Zr5CdPb3 (space group P63/mcm) by DFT (r2SCAN) → lattice constant a 8.878 Å, lattice constant c 5.999 Å, density 9.652 g/cm³, mean distance to the nearest neighbour 2.966 Å, shortest distance from Cd to its first shell of neighbours 2.911 Å, longest distance from Cd to its first shell of neighbours 2.999 Å
monoclinic LiH₂I (space group P2₁/m), (001)-plane biaxial strain: +1.5%, cell clamped out of plane by revPBE0 → computed smallest direct gap 6.733 eV
monoclinic C₂₈H₁₈N₂O₂ (space group P2₁/c), 6 GPa by r2SCAN+D3(BJ) → lowest optical phonon at the zone centre (negative if imaginary) 27.87 cm⁻¹
tetragonal ZnCuPt₂ (space group I4/mmm) by WC → density of states within about 0.2 eV of the Fermi level 0.360 states/eV per atom, mean Fermi velocity 7.819 10⁵ m/s
trigonal BiInAu₃Ni (space group P3m1) by DFT-PBEsol (remark: doubtful: it relaxed to a cell whose proportions differ from the given one's by over 8%) → formation energy 0.05 eV/atom
monoclinic ZrLi₂Rb₂S₄ (space group C2) by DFT (LDA) → computed band gap 0.48 eV
monoclinic CdSn₂Pb₃S₆ (space group C2/m) by PBEsol0 → volume 24.1 Å³/atom
Ba2CoPtN (space group P4/mmm), at 2 GPa by hybrid DFT (HSE06) → magnetic moment 0.00 μB/atom
orthorhombic Pb₄BaTe₅ (space group Immm) by WC → volume 35.4 Å³/atom
L12 Co₃Ti (space group Pm-3m), uniaxial strain ∥ [111]: -1.5% by PBEsol+SOC → magnetic moment 0.13 μB/atom
hexagonal CoNi₃ (space group P6₃/mmc), biaxially strained by -1.2% in the (0001) plane by hybrid DFT (HSE06) → computed band gap 0.00 eV
LiSmS2 (space group R-3m) by DFT-PBEsol → density of states within about 0.4 eV of the Fermi level 1.851 states/eV per atom, spin polarisation near the Fermi level 99.56 %, largest spin moment on one atom 5.215 μB
tetragonal Al₂AuCuSe₄ (space group I-4), 2 GPa by DFT (r2SCAN) → computed band gap 1.19 eV
tetragonal Cs₂GeI₄ (space group I4/mmm) by DFT-PBEsol → lattice constant a 5.796 Å, lattice constant c 18.88 Å, density 4.430 g/cm³, mean distance to the nearest neighbour 3.181 Å
PuRu2Si2 (space group Fmmm), +1.2% biaxial strain in the (001) plane by PBEsol+SOC (remark: not the ground state) → magnetic moment 0.00 μB/atom
trigonal PtSn₂S₃Se₃ (space group P3m1), biaxially strained by +0.8% in the (0001) plane by r2SCAN+D3(BJ) → energy relative to the unstrained cell 1.437 meV/atom, mean in-plane stress, positive in tension 1.266 GPa
triclinic C₆H₁₄P₄O₄Te₂ (space group P-1), (001)-plane biaxial strain: +2.4%, cell clamped out of plane by r2SCAN+D3(BJ) → electron effective mass 0.99 m_e
Mn4FeRu3Ni4Ga4 (space group P-43m), -0.75% uniaxial strain along [111] by DFT-PBEsol → volume 12.2 Å³/atom
trigonal Zr₂WTaS₈ (space group P3m1) by DFT (r2SCAN) → density of states within about 0.4 eV of the Fermi level 0.316 states/eV per atom
monoclinic C₁₀H₈N₂S₂ (space group P2₁/c), 1.5 GPa by r2SCAN+D3(BJ) (remark: doubtful: the cell isn't fully relaxed) → hole mass (harmonic mean over directions) 1.099 m_e
trigonal Mo₂STe₃ (space group P3m1), P3m1-ordered, unlike-pair fraction 18% by MS1 (remark: doubtful: a label or description may not fit the structure that was computed) → computed band gap 0.00 eV
monoclinic In₄AlGa₅As₈Bi₂ (space group C2), shear strain of +2.25% between the [010] and [100] directions by optPBE-vdW → energy relative to the unstrained cell 1.467 meV/atom, shear stress 0.747 GPa
tetragonal Mo₃Nb₅ (space group P4/mmm), uniaxial strain ∥ [001]: -1.6% by SOGGA → density of states within about 0.2 eV of the Fermi level 0.771 states/eV per atom, energy relative to the unstrained cell 4.321 meV/atom, uniaxial stress, positive in tension -5.027 GPa
ZrTaSnSe6 (space group Cm) by optPBE-vdW → formation energy -0.82 eV/atom